Computed values

## tetragonal Mg2Cd3S4Te in I-4m2
r²SCAN+D3(BJ)-ATM results
remark: doubtful: it includes the strain energy of another functional's geometry
formation energy: -1.10 eV per atom

## cubic TaGe in P2_13
GGA-PBEsol results
formation energy: -0.37 eV per atom

## Zr2WMo3 in R-3m
GGA-PBEsol results
formation energy: -0.13 eV per atom

## orthorhombic In3Al2As4Sb in Imm2
WC results
remark: doubtful: it includes the strain energy of another functional's geometry
formation energy: -0.25 eV per atom

## tetragonal Zn2SSe in I-42d
r²SCAN results
remark: doubtful: it includes the strain energy of another functional's geometry
formation energy: -0.93 eV per atom

## trigonal hafnium molybdate (HfMo2O8) in P-3m1, nanosheet, 1L
HSE results
remark: doubtful: it includes the strain energy of another functional's geometry
formation energy: -2.45 eV per atom

## monoclinic Sb6S3Se2Te4 in Cm, nanosheet, 1L
PET-OMAD-S+D3(BJ) (machine-learned potential) results
formation energy: -0.10 eV per atom

## orthorhombic Ge2Si7C in Imm2
GAM results
formation energy: 0.25 eV per atom